According to rev-vdW-DF2, Hf4Zr3TiS16 (hafnium zirconium titanium sulfide) (P-3m1, no. 164) has a m_e* of 0.58 m_0.